crystal  method  remark  refractive index n at λ = 1550 nm
amorphous germanium-arsenic-tellurium (36 at.% Ge, 25 at.% As and 39 at.% Te)  r2SCAN with HSE06's shift  a learned potential made the glass  4.395
amorphous germanium-tellurium (34 at.% Ge and 66 at.% Te)  r2SCAN with HSE06's shift  a learned potential made the glass  4.679